{"compound": "MoPt intermetallic", "system": "(100) film, ~11 Å thick ({0001} of the parent hexagonal lattice), outermost Mo replaced by Co", "method": "BLYP", "calculated VBM–CBM gap [eV]": 0.00}
{"compound": "(110)-oriented L10 CoNi surface", "system": "8.6-Å-thick slab", "method": "PBEsol", "surface formation energy [J/m2]": 2.83}
{"compound": "(110)-oriented ordered Sn0.5Si0.5O2 surface", "space_group": "I41/amd", "system": "11.6-Å-thick slab", "method": "r2SCAN", "remark": "doubtful: it includes the strain energy of another functional's geometry", "surface formation energy [J/m2]": 1.36}
{"compound": "β-Ge3N4", "space_group": "P63/m", "system": "neutral vacancy on the N sublattice (site 1 of 2), 28-site supercell, μ_Ge at the Ge-rich limit", "method": "PBE", "remark": "doubtful: it includes the strain energy of another functional's geometry", "E_f [eV]": 2.38}